cubic yttria, potassium atom occupying an yttrium lattice site (K_Y), 8a site, 6-fold coordinated by O, average neighbour distance 2.28 Å, with elemental reservoirs | rev-vdW-DF2 with HSE06 band edges (remark: not checked against measurements) | formation energy with Fermi level in mid gap 6.42 eV | most stable charge with Fermi level in mid gap -2 e
monoclinic arsenic selenide, germanium atom occupying an arsenic lattice site (Ge_As), at the 4e position coordinated by 3 Se atoms, mean bond length 2.42 Å, using elemental reservoirs | HSE06 hybrid DFT (remark: not checked against measurements) | formation energy with Fermi level in mid gap 0.24 eV | most stable charge with Fermi level in mid gap -1 e | formation energy with Fermi level at valence band top (charge +1) -0.39 eV | formation energy with Fermi level at valence band top (charge -1) 1.27 eV
aluminum nitride, tungsten interstitial (W_i), each chemical potential set to the energy per atom of the pure element | r2SCAN with HSE06 band edges (remark: a lower state may be missing; an unsure finite-size correction; not checked against measurements) | formation energy with Fermi level in mid gap 10.53 eV | most stable charge with Fermi level in mid gap 2 e
ordered In0.75Al0.25As (P-43m, no. 215), lanthanum atom occupying an indium lattice site (La_In), atomically ordered alloy, each species in equilibrium with its pure elemental phase | r2SCAN+rVV10 with HSE06 band edges (remark: not checked against measurements) | formation energy with Fermi level in mid gap -0.81 eV | most stable charge with Fermi level in mid gap 0.00 e
cubic STO (Pm-3m, no. 221), aluminum interstitial (Al_i), each chemical potential set to the energy per atom of the pure element | r2SCAN with HSE06 band edges (remark: a lower state may be missing; not checked against measurements) | formation energy with Fermi level in mid gap -1.27 eV | most stable charge with Fermi level in mid gap 3 e
ferroelectric orthorhombic zirconium dioxide, palladium atom occupying a zirconium lattice site (Pd_Zr), each chemical potential set to the energy per atom of the pure element | r2SCAN with HSE06 band edges (remark: not checked against measurements) | formation energy with Fermi level in mid gap 10.34 eV | most stable charge with Fermi level in mid gap -1 e
monoclinic hafnia (P2_1/c, no. 14), carbon atom occupying a hafnium lattice site (C_Hf), each chemical potential set to the energy per atom of the pure element | HSE06 hybrid DFT (remark: a hybrid suits this metal reservoir poorly; not checked against measurements) | formation energy with Fermi level in mid gap 9.06 eV | most stable charge with Fermi level in mid gap 0.00 e | formation energy with Fermi level at valence band top (charge +1) 8.34 eV | formation energy with Fermi level at valence band top (charge 0) 9.06 eV | formation energy with Fermi level at valence band top (charge -2) 17.87 eV | formation energy with Fermi level at valence band top (charge -4) 27.89 eV
ordered Sc0.125Al0.875N (Cm, no. 8), gallium atom occupying a scandium lattice site (Ga_Sc), atomically ordered alloy, each species in equilibrium with its pure elemental phase | rev-vdW-DF2 with HSE06 band edges (remark: not checked against measurements) | formation energy with Fermi level in mid gap 1.69 eV | most stable charge with Fermi level in mid gap 0.00 e